Computed values

Task: estimate the PBEsol+DMFT result for B2 PdMn.
Answer: maximum long-time d-shell magnetic moment in the paramagnetic phase 3.908 μ_B and highest instantaneous on-site magnetic moment of the d electrons 3.992 μ_B

Q: What does PBEsol+DMFT give for the point defect Co_Pd in Au3Pd [P63/mmc, #194] (site fraction 1/6)?
A: The maximum long-time d-shell magnetic moment in the paramagnetic phase is 1.810 μ_B and the highest instantaneous on-site magnetic moment of the d electrons is 1.903 μ_B.

Task: estimate the PBEsol+DMFT result for the Al4Cr3(100) surface [I4/mmm, #139] (6.0 Å slab).
Answer: maximum long-time d-shell magnetic moment in the paramagnetic phase 4.226 μ_B and highest instantaneous on-site magnetic moment of the d electrons 4.328 μ_B

Task: estimate the PBEsol+DMFT result for substitutional vanadium on the cadmium site in HgCd2Te3 [C2, #5] (12.5% V doping).
Answer: maximum long-time d-shell magnetic moment in the paramagnetic phase 3.118 μ_B and highest instantaneous on-site magnetic moment of the d electrons 3.283 μ_B